Calculated properties

Formula; Space group; System; Method; Remark; Result
YAl3N4; Cm; Al-site W, ordered alloy, Wyckoff position 2a, coordinated by 4 N at an average distance of 1.96 Å; r2SCAN with HSE06 band edges; an unsure finite-size correction; "ZPL (e⁻ capture at q = +3) 1.89 eV; relaxation energy for electron capture in charge state +3 0.83 eV; mean phonon energy Eph for capture of an electron by the +3 charge state 77 meV; Huang–Rhys factor S (lower bound, electron capture, q = +3) 10.7; classical CC-diagram barrier to nonradiative electron trapping by a defect of charge +3 0.34 eV; emission FWHM at 300 K for electron capture in charge state +3 0.62 eV"
gaseous SiOI; -; name: iodooxosilicon; ωB97X-D3(BJ); -; "Si–O distance 1.518 angstrom; Si–I distance 2.440 angstrom; bond angle ∠(I–Si–O) 125 degrees"
gas-phase reaction SiF2Cl2 → SiF2Cl + Cl; -; -; PBE0-D3(BJ); -; "BDE_298 468.2 kJ mol⁻¹; ΔS_rxn at 298 K and 1 bar 147 J/(mol K)"
NbOI2-type NbOBr2 monolayer; -; paraelectric structure with the lattice parameters of the polar phase, at a biaxial strain of +2%; LDA; not checked against measurements; energy referenced to the polar configuration 40.34 meV per 8-atom cell
bare Mo(110); -; tetrakis(dimethylamido)molybdenum adsorbed, 1.12 nm² cell, gas at 10 Pa; transition-state theory on rev-vdW-DF2//r2SCAN+rVV10; "this method missed its lab check on desorption; the adsorbed molecule has a nearly broken bond"; log10 θeq of the intact molecule at 250 °C, neglecting reactions 0.0
β-Si3N4(0001) with 6.0 OH/nm² and 6.0 NH/nm²; -; "reaction N-H* + Hf(NMe2)4 → N-Hf(NMe2)3* + HNMe2 (Hf(NMe2)4 = tetrakis(dimethylamido)hafnium) at a full inhibitor layer of (dimethylamino)trimethylsilane (bound by SiMe3(NMe2) + H* → SiC3H9* + C2H7N; 2.0 per nm²), less one molecule per cell,, 1.50 nm² surface unit cell"; r2SCAN+rVV10; "an unconfirmed saddle; other bonds change too; the slab has a lower form"; "Bader charge of the reacting H atom at the transition state 0.49 e; Bader charge of the reacting Hf atom at the transition state 2.52 e"
OAc⁻(g) → CH3CO(g) + O⁻(g); -; parent molecule: the neutral radical of the acetato ligand; ωB97M-V//ωB97X-D3(BJ); not checked against measurements; ΔE of dissociation at 0 K 6.13 eV
gas-phase electron-impact dissociative ionization e + ScFCl2 → ScCl2⁺ + F + 2e; -; -; r2SCAN-D4//ωB97X-D3(BJ); not checked against measurements; Eth (thermochemical, 0 K) 13.78 eV
N on O's site in amorphous In-Ga-Zn oxide (In:Ga:Zn = 3:1:1); -; at an O site originally bonded to Ga at 1.87 Å, In at 2.18 Å, In at 2.25 Å, In at 2.30 Å; HSE06 (relaxed in HSE06); "a learned potential made the glass; not checked against measurements, and a related check on crystals missed; one site in one model"; "reaction energy ΔE for V_O (charge 0) + ½N2 → filled site (charge -1) with EF at the conduction band minimum (negative if favourable) 0.22 eV; reaction energy ΔE for V_O (charge +2) + ½N2 → filled site (charge -1) with EF at the conduction band minimum (negative if favourable) -0.05 eV"
monoclinic hafnium(IV) oxide; P21/c; Hf-site Ca, defect charge -2, conc. 1E20 cm-3, w/o free-carrier scattering, directional avg.; PBEsol (partly with r2SCAN force constants) + T-matrix and Boltzmann transport; "the same calculation in r2SCAN missed its lab check on dopants that give free carriers; the defect's scattering is probably a little low; the host's anharmonic force constants fit less well than usual"; "lattice contribution to thermal conductivity at 300 K including boundary scattering with Lb = 20 nm 4.79 W/mK; lattice contribution to thermal conductivity at 300 K including boundary scattering with Lb = 100 nm 7.39 W/mK; lattice contribution to thermal conductivity at 300 K including boundary scattering with Lb = 1000 nm 10.3 W/mK"
(2×1)-reconstructed Si(100) surface with each dimer capped by one OH and one H and all OH on the same side of the row; -; band of the symmetric C-H stretch of CH3 bonded to Si (3 modes per cell) at the reacting site after the step O-H* + SiMe3(NMe2) → O-SiMe3* + HNMe2, 1.2 nm² supercell; r2SCAN+rVV10; the product may have lower forms; "average length of the bonds undergoing the stretching vibration 1.094 angstrom; k∥ (Cartesian, interatomic, along the bond) 30.1 eV/Å²"
the reaction Ir(CH2CHCHCH2)(Cp)* → Ir(CH2CHCCH2)(Cp)* + H* on Ir(211); -; -; rev-vdW-DF2; the barrier may be far too high, as the path may not begin at the reactant's lowest pose; "C-H bond length in the transition state (breaking bond) 1.55 angstrom; ν_imag of the transition state (magnitude, slab frozen) 768 cm^-1; transition-state net Bader charge of the adsorbate -0.07 e; ZPE correction to the forward barrier -0.15 eV"
one added water molecule (whole or as two hydroxyls) in amorphous In-Zn oxide (In:Zn = 1:3); -; mean over sites beside voids; HSE06 (relaxed in HSE06); "a learned potential made the glass; not checked against measurements, and a related check on crystals missed; the sites that gave a value needn't be typical"; energy of two hydroxyls relative to the intact molecule -0.43 eV
a-SiO2 (4.1 OH/nm²); -; "C atom (in a molecule with no bond to the surface; bonded to 2 H, C and Ga; one of 3 alike) of intact adsorbed GaEt3, adsorption density 0.69 nm⁻²"; PBEsol ΔSCF on r2SCAN+rVV10 geometries; "its lab check passed, but had no case like this; one small patch, and a learned potential made the glass; the surface is metastable, as it has a lower form"; C 1s core-level binding energy (CLBE, from the surface's pre-adsorption vacuum level, aligned to one measured peak) 288.28 eV
ligand-exchange intermediate for RuF5(g) + AlCl3(g) → RuClF4(g) + AlCl2F(g); -; quartet, with both the old and the new bonds, off the path; PBE0-D3(BJ)//ωB97X-D3(BJ); "not checked against measurements; spin-contaminated"; enthalpy relative to the separated reactants at 298 K -194.9 kJ mol⁻¹
gas-phase bond fission of CFBrI2 yielding CBrI2 + F; -; -; PBE0-D3(BJ)//ωB97X-D3(BJ); not checked against measurements; BDE(0 K) 4.15 eV
gas-phase reaction Ag(dmap) → Ag + dmap; -; dmap: 1-dimethylamino-2-propoxo; ωB97M(2)//PBE0-D3(BJ); not checked against measurements; BDE_298 226.6 kJ mol⁻¹
Al0.67Sc0.33N (wurtzite), B content 16.7% of cation sites; -; (0001) film, εxx = εyy = +1%, single SQS cell (Al24Sc16B8N48), single ferroelectric domain; LDA; the same calculation in r2SCAN+rVV10 missed its lab check; piezoelectric charge constant d33,f of a clamped film, perpendicular to the film plane 18.56 pm/V
Si3Ge (P-4m2) with Ga on 12.5% of the Ge sites (1.5×10²¹ cm⁻³); -; ordered alloy, periodic array of neutral dopants, at the undoped r2SCAN lattice, no spin-orbit coupling; HSE06 on r2SCAN geometries; not checked against measurements; "dopant-induced VB edge shift (host-core reference) 0.198 eV; valence-band-edge spectral weight after doping 95 %; Ga contribution to the valence band maximum 7.1 %; ΔE_CBM (doped minus undoped, host cores aligned) 0.108 eV; conduction-band-edge spectral weight after doping 95 %; Ga-projected weight of the conduction-band edge 3.8 %"
C interstitial embedded within the layer of free-standing monolayer InSe; -; -; HSE06; "the same atoms are lower as another defect; such sites, shapes and spins missed their lab check"; "total magnetic moment (spin only) in charge state -2 0.0 μ_B; minimum C–In distance for defect charge -2 2.12 angstrom; QB(C) at q = -2 -1.44 e"
process e⁻ + Fe(OH) → Fe⁻ + OH (DEA, gas phase); -; -; ωB97M-V//ωB97X-D3(BJ); "not checked against measurements; unsure, as CCSD(T) disagrees; a ground state's spin is unsure"; Eth (thermochemical, 0 K) 3.12 eV
gas-phase dissociation BH(NEt2)⁻ → BH⁻ + NEt2; -; -; ωB97M-V//ωB97X-D3(BJ); "not checked against measurements; the ion is at best metastable"; ΔE of dissociation at 0 K 4.37 eV
the reaction SiHOC(CH3)(CHC(CH3)(O))* → SiOC(CH3)(CHC(CH3)(O))* + H* on Ni/Si-terminated NiSi(010) (axes b < a < c); -; -; optB88-vdW//rev-vdW-DF2; the same calculation in rev-vdW-DF2 missed its lab check; forward barrier Ea,fwd, referenced to the adsorbed reactant 0.44 eV
MoO3 + CO → MoO2 + CO2 (O transfer, gas phase); -; -; CCSD(T)//ωB97X-D3(BJ); "the same calculation in ωB97M-V missed its lab check on activation energies; the saddle lies below the separated products; part of the path wasn't followed, so the barrier may be higher; its basis overbinds saddles with such heavy atoms, so the barrier is probably too low"; enthalpy of activation at 298 K measured from the separated reactants along the singlet path -40.6 kJ mol⁻¹